Simulation summary

AlB2-type MoB2, at 15 GPa by PET-OMAD-S (machine-learned potential) → G_H 208.9 GPa, isotropic Young's modulus in the Voigt–Reuss–Hill (VRH) scheme 519.1 GPa, elastic stiffness c11 651.5 GPa, elastic stiffness c12 137.6 GPa, elastic stiffness c13 232.5 GPa, elastic stiffness c33 518.9 GPa [experiment: MoB2 (phase not stated) at ambient pressure: Young's modulus = 569 GPa]
ordered In0.5Al0.5N [No. 156], -1.2% biaxial strain in the (10-10) plane by DFT-PBEsol → G_H 74.60 GPa, isotropic Young's modulus in the Voigt–Reuss–Hill (VRH) scheme 195.6 GPa, strain energy per atom 3.737 meV/atom, mean in-plane stress (negative in compression) -3.837 GPa, Poisson's ratio (Voigt–Reuss–Hill average) 0.311
GaAlBAs3 [No. 156] by DFT-PBEsol → G_H 50.15 GPa, isotropic Young's modulus in the Voigt–Reuss–Hill (VRH) scheme 125.1 GPa, elastic stiffness c11 146.5 GPa, elastic stiffness c12 44.45 GPa, elastic stiffness c13 42.17 GPa
ScInN2 [R3m] by DFT-PBEsol → G_H 45.89 GPa, isotropic Young's modulus in the Voigt–Reuss–Hill (VRH) scheme 124.3 GPa, elastic stiffness c11 229.9 GPa, elastic stiffness c12 113.7 GPa, elastic stiffness c13 90.42 GPa
BaCd3O4 [No. 221] by DFT-PBEsol → G_H 38.97 GPa, isotropic Young's modulus in the Voigt–Reuss–Hill (VRH) scheme 104.8 GPa, maximum phonon frequency at Γ (simulation cell) 457.5 1/cm, Poisson's ratio (Voigt–Reuss–Hill average) 0.344, polycrystalline longitudinal sound velocity 4.704 km/s, speed of sound (shear waves, polycrystal) 2.291 km/s
ordered Cd0.5Hg0.5Se0.5Te0.5 [No. 156] by DFT (LDA) → G_H 12.18 GPa, isotropic Young's modulus in the Voigt–Reuss–Hill (VRH) scheme 34.00 GPa, elastic stiffness c11 72.39 GPa, elastic stiffness c12 49.29 GPa, elastic stiffness c13 41.03 GPa, elastic stiffness c33 82.57 GPa
ordered Sr0.75Ca0.25O [No. 221] by DFT-PBEsol → G_H 63.42 GPa, isotropic Young's modulus in the Voigt–Reuss–Hill (VRH) scheme 156.5 GPa, maximum phonon frequency at Γ (simulation cell) 338.0 1/cm, energy relative to the composition-weighted average of SrO and CaO in their Fm-3m forms 34.89 meV/atom, Poisson's ratio (Voigt–Reuss–Hill average) 0.234, polycrystalline longitudinal sound velocity 6.228 km/s
AlBN2 [No. 160], +1.5% biaxial strain in the (0001) plane by DFT-PBEsol → G_H 131.4 GPa, isotropic Young's modulus in the Voigt–Reuss–Hill (VRH) scheme 331.5 GPa, elastic stiffness c11 383.6 GPa, elastic stiffness c12 171.8 GPa, elastic stiffness c13 87.15 GPa
Al3NP2 [P3m1] by PBEsol+D3(BJ) → G_H 48.86 GPa, isotropic Young's modulus in the Voigt–Reuss–Hill (VRH) scheme 126.8 GPa, elastic stiffness c11 168.5 GPa, elastic stiffness c12 65.35 GPa, elastic stiffness c13 60.80 GPa, elastic stiffness c33 237.3 GPa
ordered Zn0.75Hg0.25Te [No. 215] by PET-OMAD-S (machine-learned potential) → G_H 19.76 GPa, isotropic Young's modulus in the Voigt–Reuss–Hill (VRH) scheme 52.08 GPa, maximum phonon frequency at Γ (simulation cell) 179.4 1/cm, energy relative to the composition-weighted average of ZnTe and HgTe in their F-43m forms 9.675 meV/atom, Poisson's ratio (Voigt–Reuss–Hill average) 0.318, polycrystalline longitudinal sound velocity 3.408 km/s
RbO3I [No. 160] by DFT-PBEsol → G_H 18.24 GPa, isotropic Young's modulus in the Voigt–Reuss–Hill (VRH) scheme 44.85 GPa, elastic stiffness c11 56.53 GPa, elastic stiffness c12 17.66 GPa, elastic stiffness c13 15.27 GPa
NbTa2 [No. 164] by PET-OMAD-S (machine-learned potential) → G_H 30.39 GPa, isotropic Young's modulus in the Voigt–Reuss–Hill (VRH) scheme 85.95 GPa, elastic stiffness c11 205.2 GPa, elastic stiffness c12 149.5 GPa, elastic stiffness c13 147.3 GPa, elastic stiffness c33 200.9 GPa